DFT results

formula & case & theory & remark & result \\
\hline
dissociation of Rh(cyclo[CCHCHCHCH])(COD)* into Rh(COD)* and cyclo[CCHCHCHCH]* on the Rh(111) surface & cod: 1,5-cyclooctadiene & rev-vdW-DF2 & - & transition-state Rh–C bond length for the bond being broken 3.29 Å; modulus of the imaginary harmonic frequency of the transition structure on a rigid slab 41 cm^-1; net Bader charge of the adsorbate at the transition state -0.06 e; ΔE_ZPE‡ for the forward reaction -0.04 eV \\
decomposition of adsorbed Rh(cyclo[CCHCHCHCH]) to an adsorbed rhodium atom and adsorbed cyclo[CCHCHCHCH] on the RhAl(110) surface terminated by both aluminum and rhodium & - & rev-vdW-DF2 & the saddle has no imaginary mode on a rigid slab & transition-state Rh–C bond length for the bond being broken 2.71 Å; net Bader charge of the adsorbate at the transition state -1.64 e; ΔE_ZPE‡ for the forward reaction -0.04 eV \\